With r2SCAN ΔSCF on r2SCAN+rVV10 geometries, we obtain for a Hf atom (bonded to 4 Cl, and to 2 O of the surface) of intact adsorbed HfCl4 on amorphous SiO2 with 4.1 Si-CH3 per nm² (coverage 0.69 per nm²) (remark: not checked against measurements; one small patch, and a learned potential made the glass; at best metastable, as a reacted form is lower; less sure for a transition metal in a compound) a core-level Hf 4f7/2 binding-energy shift (relative to Hf bonded to 4 Cl in gaseous HfCl4) of -2.06 eV, an initial-state part of the Hf 4f7/2 shift (relative to Hf bonded to 4 Cl in gaseous HfCl4) of -1.26 eV and a final-state (screening) part of the Hf 4f7/2 shift (relative to Hf bonded to 4 Cl in gaseous HfCl4) of -0.80 eV.
With HSE06 on r2SCAN geometries, we obtain for a Ga atom (neighbours O at 1.92, 1.93, 2.03 and 2.15 Å; H at 1.59 Å; nearest metal Zn at 2.95 Å; 1.59 Å from the defect) at an O vacancy holding two H (charge 0; as two H on metals; the missing O was bonded to 2 Ga and 1 Zn; nearest metals Ga at 1.9 Å, Zn at 2.1 Å, Ga at 2.2 Å, In at 3.4 Å and Ga at 3.7 Å) in reduced-density amorphous InGaZnO4 (ρ = 5.24 g cm⁻³) (remark: such values missed their lab check; a learned potential made the glass; the sign means little, as η is near 1) a quadrupole coupling C_Q of ⁷¹Ga of 14.9 MHz and a field-gradient asymmetry η of 0.94.